β-Si3N4(0001) with 6.0 × 10¹⁴ NH2/cm² and 6.0 × 10¹⁴ NH/cm², etch step (*N)2(*NH)SiF + H2S(g) → (*N)2SiF(SH)···*NH2 (H2S adding across the Si-N back bond (to *NH)), 1.50 nm² cell by transition-state theory on RPBE//r2SCAN+rVV10 (remark: r2SCAN+rVV10 missed its lab check on barriers) -> log base 10 of the number of barrier crossings per second per open site from the gas at 25 °C and 1 Torr -28.5, log base 10 of the number of barrier crossings per second per open site from the gas at 250 °C and 1 Torr -15.6, log base 10 of the number of barrier crossings per second per open site from the gas at 600 °C and 1 Torr -8.7
clean Si(001)-2×1, reaction SiHCl3(g) → SiCl3* + H* (dissociative adsorption) at the two atoms of one dimer (bare Ge and bare Ge), 2.36 nm² cell by transition-state theory on HSE06-D3(BJ)//r2SCAN+rVV10 (remark: r2SCAN+rVV10 missed its lab check on barriers) -> decadic logarithm of the rate per available site in 1/s, from the gas phase over the barrier, at 1 Torr and 400 °C 0.4, decadic logarithm of the rate per available site in 1/s, from the gas phase over the barrier, at 1 Torr and 600 °C 0.7, decadic logarithm of the rate per available site in 1/s, from the gas phase over the barrier, at 1 Torr and 800 °C 0.8, decadic logarithm of the rate per available site in 1/s, from the gas phase over the barrier, at 1 Torr and 1000 °C 1.0, log10 of the rate constant in s⁻¹ from the adsorbed state at 400 °C 7.1, log10 of the rate constant in s⁻¹ from the adsorbed state at 600 °C 8.2
α-cristobalite SiO2(101) slab terminated by 4.9 single Si–OH groups per nm² of surface, etch step (*O)3SiH + HF(g) → (*O)2SiHF + *OH (HF breaking the Si-O back bond), 1.63 nm² cell by transition-state theory on RPBE//r2SCAN+rVV10 (remark: r2SCAN+rVV10 missed its lab check on barriers) -> log base 10 of the number of barrier crossings per second per open site from the gas at 250 °C and 1 Torr -8.0, log base 10 of the number of barrier crossings per second per open site from the gas at 600 °C and 1 Torr -3.8, log10 of the rate constant in s⁻¹ for reaction from the adsorbed state at 25 °C -11.9, log10 of the rate constant in s⁻¹ for reaction from the adsorbed state at 250 °C -1.5, log10 of the rate constant in s⁻¹ for reaction from the adsorbed state at 600 °C 4.0
otherwise H-passivated Si(110) surface, reaction GeCl4(g) → GeCl3* + Cl* (dissociative adsorption) at two bonded surface atoms (bare Si and bare Si), 1.25 nm² cell by transition-state theory on HSE06-D3(BJ)//r2SCAN+rVV10 (remark: r2SCAN+rVV10 missed its lab check on barriers) -> decadic logarithm of the rate per available site in 1/s, from the gas phase over the barrier, at 1 Torr and 400 °C 4.0, decadic logarithm of the rate per available site in 1/s, from the gas phase over the barrier, at 1 Torr and 600 °C 3.5, decadic logarithm of the rate per available site in 1/s, from the gas phase over the barrier, at 1 Torr and 800 °C 3.2, decadic logarithm of the rate per available site in 1/s, from the gas phase over the barrier, at 1 Torr and 1000 °C 3.1, log10 of the rate constant in s⁻¹ from the adsorbed state at 400 °C 11.2, log10 of the rate constant in s⁻¹ from the adsorbed state at 600 °C 11.4
Ge(111), with one Cl on each top Ge atom, etch step (*Ge)3GeCl + MeOH(g) → (*Ge)3Ge(OCH3) + HCl(g) (MeOH replacing Cl), 1.25 nm² cell by transition-state theory on HSE06-D3(BJ)//r2SCAN+rVV10 (remark: r2SCAN+rVV10 missed its lab check on barriers) -> log base 10 of the number of barrier crossings per second per open site from the gas at 25 °C and 1 Torr -18.2, log base 10 of the number of barrier crossings per second per open site from the gas at 250 °C and 1 Torr -10.3, log base 10 of the number of barrier crossings per second per open site from the gas at 600 °C and 1 Torr -5.9, log10 of the rate constant in s⁻¹ for reaction from the adsorbed state at 25 °C -10.9, log10 of the rate constant in s⁻¹ for reaction from the adsorbed state at 250 °C -2.1
amorphous InGaZnO4 at zero adsorbate coverage, etch step *Zn + *OH + HF(g) → *Zn-F + H2O(g) (HF turning OH into H2O, with its F going to Zn; once the site has reacted with 1 HF), 1.16 nm² cell by transition-state theory on ωB97M-V//r2SCAN+rVV10 (remark: not checked against measurements; a barrierless path may exist; one patch of a glass that a learned potential made; the products lie above the transition state; the saddle may be that of another motion) -> log10 of the rate in s⁻¹ at which a free site reacts over the barrier with the gas at 1 Torr, 25 °C 1.0, log10 of the rate in s⁻¹ at which a free site reacts over the barrier with the gas at 1 Torr, 250 °C 1.6, log10 of the rate in s⁻¹ at which a free site reacts over the barrier with the gas at 1 Torr, 600 °C 1.9, log10 of the rate constant (s⁻¹) from an intermediate at 25 °C 7.7, log10 of the rate constant (s⁻¹) from an intermediate at 250 °C 9.7
clean (10-10) surface of GaN, reaction SiH4(g) → SiH3* + H* (dissociative adsorption; SiH3 goes to the N atom and H to the Ga atom) at two bonded surface atoms (bare Ga and bare N), 1.32 nm² cell by transition-state theory on RPBE//r2SCAN+rVV10 (remark: r2SCAN+rVV10 missed its lab check on barriers) -> decadic logarithm of the rate per available site in 1/s, from the gas phase over the barrier, at 1 Torr and 700 °C 0.5, decadic logarithm of the rate per available site in 1/s, from the gas phase over the barrier, at 1 Torr and 900 °C 0.9, decadic logarithm of the rate per available site in 1/s, from the gas phase over the barrier, at 1 Torr and 1100 °C 1.2
4H-SiC(0001) with bilayer-height steps and H termination away from the reaction site, reaction N2(g) → N2* (addition to dangling bonds; one N atom bonds to each site) at an atom of a step's edge and a top atom bonded to it (bare C and bare Si), 2.62 nm² cell by transition-state theory on r2SCAN+rVV10 (remark: this method missed its lab check on barriers) -> decadic logarithm of the rate per available site in 1/s, from the gas phase over the barrier, at 1 Torr and 1100 °C -1.8, decadic logarithm of the rate per available site in 1/s, from the gas phase over the barrier, at 1 Torr and 1350 °C -1.2, decadic logarithm of the rate per available site in 1/s, from the gas phase over the barrier, at 1 Torr and 1600 °C -0.7
α-phase Al2O3(0001) surface after hydroxylation, with an areal density of bridging OH of 15.3 nm⁻², reaction O-H* + Si2Cl6 → O-Si(SiCl3)Cl2* + HCl (first ligand exchange; SiCl3 = trichlorosilyl), 1.37 nm² cell by transition-state theory on ωB97M-V//r2SCAN+rVV10 (remark: r2SCAN+rVV10 missed its lab check on barriers) -> decadic logarithm of the rate per available site in 1/s, from the gas phase over the barrier, at 1 Torr and 100 °C -2.4, decadic logarithm of the rate per available site in 1/s, from the gas phase over the barrier, at 1 Torr and 200 °C -1.9, decadic logarithm of the rate per available site in 1/s, from the gas phase over the barrier, at 1 Torr and 300 °C -1.5, decadic logarithm of the rate per available site in 1/s, from the gas phase over the barrier, at 1 Torr and 400 °C -1.3